First-principles data

Formula & Symmetry & Case & Theory & Remark & Mean electron effective mass [electron masses] \\
\hline
Ta3NbN4O4 & Cm & - & r2SCAN & - & 1.44 \\
ordered Li$_{2}$TiSn$_{0.5}$Si$_{0.5}$O$_{5}$ & No. 115 & - & r2SCAN & - & 2.12 \\
HfSnS3Se & P3m1 & +1.2% uniaxial strain along [1-100] & PBEsol & doubtful & 0.44 \\
RbOH & No. 63 & [010]–[001] shear strain: +3% & PBE & - & 0.48 \\